Computed values

| compound | space group | case | functional | volume per atom [Å³/atom] |
|---|---|---|---|---|
| SrPdAuSi<sub>2</sub> | I-4m2, no. 119 | -1.2% uniaxial strain along [110] | DFT (r2SCAN) | 19 |